Calculated properties

Formula  System  Theory  Remark  IAO partial charge on O in the ground state [e]
Al2O3 on Al0.25Ga0.75N(0001)  O atom (bonded to 3 Al at 1.73 to 1.94 Å; 1.9 Å from the defect's centre; 4.2 Å into the amorphous Al2O3 from the interface at the Ga face (0001) of Al0.25Ga0.75N) at an O vacancy (charge 0; 2.7 Å into the amorphous Al2O3 from the interface at the Ga face (0001) of Al0.25Ga0.75N) in a stack  hybrid DFT (HSE06)  one small model of the interface; the glass has partly ordered; atoms move off their sites  -0.93
SiO₂ on the polar planes of GaN  O atom (bonded to 1 Si at 1.59 Å and 1 Ga at 1.81 Å with an angle of 125°; 4.3 Å from the defect's centre; 1.0 Å into the amorphous SiO2 from the interface at the Ga face (0001) of GaN) at an N vacancy with added O (charge -1; 1.4 Å into the GaN from the interface at the Ga face (0001) of GaN) in a stack  hybrid DFT (HSE06)  one small model of the interface  -0.87